Within ωB97M(2)//PBE0-D3(BJ), the gas-phase reaction AlMe(NH2)2 → AlMe(NH2) + NH2 (remark: not checked against measurements) is found to have a bond dissociation enthalpy, ΔH_298 of 454.4 kJ/mol.
Within r²SCAN-D4//ωB97X-D3(BJ), the gas-phase ion-pair formation e⁻ + AlH(nPr) → AlH⁻ + nPr⁺ (rearranged) + e⁻ (remark: not checked against measurements) is found to have a thermochemical reaction threshold ΔE(0 K) of 8.69 eV.
Within ωB97M-V//ωB97X-D3(BJ), dissociative electron attachment to gas-phase SO2Br2 yielding SO2Br⁻ + Br (remark: not checked against measurements) is found to have a thermochemical reaction threshold ΔE(0 K) of -2.43 eV.
Within r²SCAN molecular dynamics, one impact of a neutral 15 eV He atom on pristine tungsten (100) surface (incidence along the surface normal, impact parameters of 1.81 Å and 1.89 Å with respect to two first-layer W atoms, surface temperature 0 K, depth counted downward from the top host atom) (remark: one trajectory, not a mean) is found to have an E_kin,proj(t = 301.3 fs) of 0.22 eV.
Within scalar-relativistic r²SCAN, the isolated neutral Mo–Ag diatomic system (state: lowest found, energy reference: free atoms) (remark: not checked against measurements) is found to have a two-body interaction energy at 2.2 Å separation of -0.177 eV and a two-body interaction energy at 2.4 Å separation of -0.980 eV.
Within ωB97X-D3(BJ), the gas-phase addition reaction of MoO2I2 with BH3 giving MoH(O)(BH2O)I2 is found to have an entropy of the singlet transition state for step 2 of 2 relative to the separated reactants at 298 K and 1 bar of -140.9 J/(mol K) and a zero-point vibrational energy (ZPVE) of the transition state relative to the separated reactants for singlet step 2 of 2 of 9.3 kJ/mol.
An In atom (bonded to 6 O; 3.31 Å from the defect) at interstitial H (charge -1; as a hydroxyl; nearest metals Zn at 2.6 Å, Ga at 2.6 Å, In at 2.8 Å, Ga at 2.9 Å and Zn at 3.3 Å) in amorphous In-Ga-Zn oxide (In:Ga:Zn = 3:2:1) was studied in DFT (r2SCAN) (remark: such values missed their lab check, which had only other elements; a learned potential made the glass; metals trap two of the electrons, and in HSE06 such forms are almost never as stable as charge +1; includes a lasting rearrangement of the glass), where its ¹¹⁵In NMR quadrupolar coupling parameter C_Q equals -387 MHz and its quadrupolar asymmetry parameter ηQ equals 0.84.
a free-standing (100) film of 8 cation layers cut from tetragonal (P42/nmc) ZrO2 (indexed on a 3.6 × 3.6 × 5.2 Å cell, with 2 H2O taken up on each face per 37 Å² cell) was studied in r²SCAN+rVV10 (remark: not checked against measurements), where its relative energy (references: bulk monoclinic P21/c and free H2O, 0 K) equals 152.5 meV per cation and its energy of the parent bulk crystal relative to the bulk monoclinic (P21/c) phase equals 60.9 meV per cation.
RuCp2 adsorbed on Ru(0001) was studied in optB88-vdW//rev-vdW-DF2 (remark: the same calculation in rev-vdW-DF2 missed its lab check on binding energies), where its harmonic Gibbs free energy of adsorption at 10 Pa and 200 °C equals 0.09 eV, its harmonic Gibbs free energy of adsorption at 10 Pa and 300 °C equals 0.33 eV and its harmonic Gibbs free energy of adsorption at 10 Pa and 400 °C equals 0.57 eV.
Within r²SCAN + T-matrix and Boltzmann transport, a Cl atom occupying a C lattice site in zinc-blende carborundum (charge state +3, free-carrier scattering neglected, defect concentration 1 × 10²⁰ cm⁻³) (remark: this method missed its lab check on dopants that give free carriers; the defect's scattering is probably a little low; may not be converged in the phonon mesh) is found to have a κL at 200 K of 409 W/mK, a κL at 400 K of 197 W/mK and a κL at 600 K of 135 W/mK.
Within r²SCAN+rVV10, the reaction Si-O + H2O → Si-OH + H-O of one molecule with one Si-O bond in Al2SiO5 (amorphous) (at one 1.61 Å bond picked for a low product, with the attacked Si bonded to 4 O, and the leaving O to 1 Si and 1 Al at an angle of 113° to the bond, at the transition state) (remark: a learned potential made the glass; other bonds change too; the highest of 2 saddles; a higher saddle may lie on the way) is found to have an imaginary-mode wavenumber with the rest of the host held rigid of 835 cm-1, a distance between the attacked Si and the leaving O of 1.73 angstrom, a Si–O distance (attacked atom to the molecule's O) of 1.94 angstrom, an O–H distance (O from the molecule, H the transferred atom) of 1.22 angstrom and a distance between the leaving O and the transferred H of 1.19 angstrom.
A PKA on the O sublattice of silicon(IV) oxide (SiO2) (alpha-quartz lattice, 180-atom simulation box at 0 K, single 35.7 eV recoil event along [-0.37 -0.63 1 -0.83] from a site 2-fold coordinated by Si, 23° off head-on with a bonded neighbor, Si atom 1.5 Å along and 0.6 Å off the launch line) was studied in r²SCAN molecular dynamics, where its excess potential energy over the defect-free crystal at t = 2.71 fs equals 11.54 eV, its excess potential energy over the defect-free crystal at t = 3.84 fs equals 19.15 eV, its excess potential energy over the defect-free crystal at t = 5.88 fs equals 11.98 eV, its excess potential energy over the defect-free crystal at t = 8.65 fs equals 8.72 eV, its excess potential energy over the defect-free crystal at t = 12.55 fs equals 12.45 eV and its excess potential energy over the defect-free crystal at t = 19 fs equals 14.41 eV.
Within transition-state theory on HSE06-D3(BJ)//r²SCAN+rVV10, the reaction C4H12NSi* + H2O → C4H13NOSi + H* at a full inhibitor layer of bis(dimethylamino)dimethylsilane (bound by SiMe2(NMe2)2 + H* → SiC4H12N* + C2H7N; 2.0 per nm²) on β-Si3N4(0001) with 6.0 OH and 6.0 NH per nm² (1.50 nm² cell, gas at 10 Pa) (remark: r2SCAN+rVV10 missed its lab check on layers' densities and losses; the slab has a lower form) is found to have an Arrhenius parameter Ea for the rate constant from the adsorbed state at 250 °C of 1.49 eV, a log10 of the forward rate constant from the adsorbed state (s⁻¹) at 250 °C of -2.6, a log10(k_rev/s⁻¹) at 250 °C of -3.3, an Arrhenius desorption energy E_des of the gaseous product, T = 250 °C of 0.95 eV, a base-10 logarithm of the product desorption rate constant in s⁻¹ at 250 °C of 8.8 and a log10 of the fraction of impinging molecules that react at 250 °C of -16.9.
an N dangling bond (backed by three Ga) with added H near the interface of SiO2 on GaN(1-100) (0.9 Å from interface 2 on the GaN side) was studied in DFT (r2SCAN) (remark: one site in one model; this method missed its lab check), where its N–H interatomic distance, q = 0 equals 1.024 angstrom, its harmonic ν(N-H) at charge state 0 equals 3395 cm-1, its anharmonic N–H stretching frequency, charge state 0 equals 3247 cm-1, its harmonic N–²H stretching frequency, charge state 0 equals 2481 cm-1 and its anharmonic N-deuterium stretching vibrational frequency in the 0 charge state equals 2401 cm-1.
An In atom (bonded to 5 O; to 6 O without the defect; 2.36 Å from the defect) at an O vacancy holding one H (charge -1; as H on metal; the missing O was bonded to 3 In; nearest metals In at 1.5 Å, In at 2.1 Å, In at 2.4 Å, Zn at 2.4 Å and In at 3.6 Å) in amorphous In-Zn-O with In:Zn = 2:1 was studied in HSE06 on r²SCAN geometries (remark: such values missed their lab check, which had only other elements; a learned potential made the glass; it may ionize in a larger cell; metals trap two of the electrons, and in HSE06 such forms are almost never as stable as charge +1; includes a lasting rearrangement of the glass), where its ¹¹⁵In NMR quadrupolar coupling parameter C_Q equals -396 MHz.
Within DFT (r2SCAN), Si_Zn near the a-Al2O3/a-InGaZn4O7 interface (within non-crystalline InGaZn4O7, 2.6 Å from interface no. 1) (remark: one site in one model; shallow levels aren't counted) is found to have a most stable charge state over the full EF range of the a-InGaZn4O7 bandgap of 2 e.